r2SCAN+rVV10 run on Y₄N₂S₃ (C2/m) finished: magnetization M = 0.00 μB per atom
r2SCAN+rVV10 run on Sc₂Ba₃H₂O₅ (I4/mmm) finished: E_f = -2.85 eV/atom
r2SCAN+rVV10 run on InBiS₂ (R3̄m) finished: magnetization M = 0.00 μB per atom
r2SCAN run on Al₄NiCoLi (P4/mmm) finished: volume per atom = 13.5 Å^3/atom